Calculated properties

## CuSn2 [Fm-3m], on the lattice of PdSn2
r²SCAN results
electron-phonon coupling strength λ: 0.522
electron mean free path at 300 K: 10.61 nm

## Mg3La2 [C2/m]
HISS results
remark: doubtful: the cells may differ in a second way, such as a distortion that only some of them made, so their differences needn't come from the stated change
volume per atom: 30.0 Å³/atom

## TaNb2Pt3Al6 [Cmmm]
PET-OMat-S (machine-learned potential) results
arithmetic mean of the Voigt and Reuss shear moduli: 57.55 GPa
E_VRH: 154.1 GPa
max. Γ phonon freq. (computed cell): 322.6 cm-1
Poisson's ratio (Hill): 0.339
longitudinal wave velocity of the polycrystalline aggregate: 4.912 km/s
speed of sound (shear waves, polycrystal): 2.426 km/s

## InGa5Se6 [Cm]
HSE06+D3(BJ) results
hole effective mass mh* harmonically averaged over directions: 0.489 m₀
alloy formation enthalpy from the C2/m parent compounds GaSe and InSe: -0.251 meV per atom

## La3Cd2Sn2 [Immm]
HSE06 results
volume per atom: 31.1 Å³/atom

## chalcopyrite ZnSnP2 [I-42d], at 2 GPa
HSE06 results
calculated band-gap energy: 1.86 eV
experimental value: ZnSnP2 (I-42d) at ambient pressure: band gap = 1.45 eV (298 K)

## Lu5TlWO12 [P1]
PBEsol results
ΔHf: -2.98 eV/atom

## TlVOBr3Cl [P1]
r2SCAN+rVV10 results
ρ_calc: 5.265 g cm⁻³
mean nearest-neighbor separation: 2.285 angstrom
unit-cell parameter b: 6.504 angstrom
mean distance d_avg of the 14 nearest atoms from the Tl site: 3.561 angstrom